Calculated properties

Fe2NiSe4, thin film exposing the (001) face, slab thickness of about 10 Å; DFT-PBEsol; net magnetic moment μ: 0.48 μB per atom
monoclinic Ga2S3, Hf on the Ga site (site 2 of 2), 1 of 12 replaced; DFT-r2SCAN; a-axis length: 11.45 Å; unit-cell parameter b: 6.517 Å; length of lattice vector c: 7.065 Å; mean dopant-site bond length (CN = 4): 2.455 Å; relative change in mean atomic volume: 3.264 %
zeta-Cu10Sn3 in P63/m, Au on the Cu site (site 2 of 4), 1 of 20 replaced; DFT-r2SCAN; substitutional energy: 0.03 eV
Mg3Zn3S2Te4 in Cm, neutral Te-on-Zn antisite (site 2 of 3), 36-atom cell, from the pure elements; DFT-r2SCAN; defect formation energy: 2.99 eV
YTiIr2Al in I-4m2, (100) surface, 4.0 Å film; r²SCAN+SOC; work function: 3.82 eV
B19 PdTi (1 0 0) surface, 6.8 Å thin film; DFT-r2SCAN (remark: doubtful); E_surf: 1.92 J m-2
LiMg3Rh4Zn4 in Cm; DFT-r2SCAN; density: 7.330 g/cm3; average nearest-neighbor distance: 2.618 Å; a-axis length: 6.125 Å; unit-cell parameter b: 8.461 Å; length of lattice vector c: 6.758 Å; conventional-cell β: 103.1 degrees
ordered HfTa2.5Nb0.5C4 in R3m, Zr on the Hf site (site 2 of 2), 25% Zr-doped; MS-B86bl; DOS within ~0.4 eV of EF: 0.279 states/eV per atom
HfSb2Sr in R-3m; PET-OMat-S (machine-learned potential); isotropic shear modulus μ (Hill approximation): 26.54 GPa; VRH-averaged elastic modulus E: 68.08 GPa; second-order elastic constant C11: 84.13 GPa; second-order elastic constant C12: 27.55 GPa; second-order elastic constant C13: 42.72 GPa; second-order elastic constant C33: 76.24 GPa
PtSi2Zr2 in P4/mbm, Cu on the Pt site, 1 of 6 replaced; r²SCAN+SOC; DOS within ~0.4 eV of EF: 0.402 states/eV per atom
Ag3Al2Au3 in P-62m, Hg on the Au site, 1 of 9 replaced; DFT-r2SCAN; a-axis length: 7.355 Å; length of lattice vector c: 2.914 Å; mean dopant-site bond length (CN = 12): 2.906 Å; relative change in mean atomic volume: 1.149 %
ordered In0.2Ga0.2Al0.6Sb (0 1 0) surface in Cm, 8.8 Å thin film; DFT (LDA); electron affinity (EA): 4.02 eV
Sr2YRh4Sb3 in P-4m2, neutral Sr interstitial, 30-atom cell, from the pure elements; r²SCAN+SOC (remark: doubtful: it includes the strain energy of another functional's geometry); defect formation energy: 3.24 eV
CoMg3Rh3Ti in I212121; DFT-r2SCAN; density: 7.121 g/cm3; average nearest-neighbor distance: 2.613 Å; a-axis length: 6.093 Å; unit-cell parameter b: 6.095 Å; length of lattice vector c: 12.27 Å; mean separation ⟨d⟩ between rhodium and its 14 closest neighbors: 2.823 Å
SeZn (1 0 0) surface in P42/mnm, 10.3 Å thin film; DFT (LDA) (remark: doubtful: it includes the strain energy of another functional's geometry); E_surf: 0.40 J m-2 [measured: SeZn (F-43m): surface energy 0.6 J/m² ((110) face, fracture energy, fracture experiments)]
Co3Ni in R-3m, (11-20) surface, 6.1 Å film; DFT-HSE06; DOS within ~0.2 eV of EF: 0.195 states/eV per atom; spin polarization near the Fermi level: 23.44 %; maximum local spin moment: 2.215 Bohr magnetons
Ni3Pt2 (1 1 0) surface in I4/mmm, 5.7 Å thin film; DFT-HSE06 (remark: doubtful: it includes the strain energy of another functional's geometry); E_surf: 1.76 J m-2
CsMgTe2Tl (0 1 0) surface in C2/m, 9.4 Å thin film; DFT-r2SCAN; electron affinity (EA): 2.27 eV
Ru4Ir4Co in I4/mmm; vdW-DF2 (remark: doubtful: it includes the strain energy of another functional's geometry); ΔHf: 0.17 eV per atom
Cr4V5 in I4/mmm; MACE-MPA-0 (machine-learned potential) (remark: without LO-TO splitting); highest phonon wavenumber at q = 0 (without LO–TO splitting): 314 cm^-1
CuTi5 (1 0 0) surface in Cmmm, 8.0 Å thin film; DFT-PBEsol; DOS within ~0.2 eV of EF: 1.508 states/eV per atom
AgCu8In3 in P3m1, neutral In vacancy (next to 12 Cu and 4 In), 36-atom cell; BEEF-vdW; DOS within ~0.4 eV of EF: 0.343 states/eV per atom
CuFe2Rh3 in P-3m1; DFT-PBEsol (remark: without LO-TO splitting); highest phonon wavenumber at q = 0 (without LO–TO splitting): 254 cm^-1
Au4CuMg2Sn in R-3m, neutral Au vacancy defect (14-fold site), 32-atom supercell; DFT-PBEsol; DOS within ~0.4 eV of EF: 0.292 states/eV per atom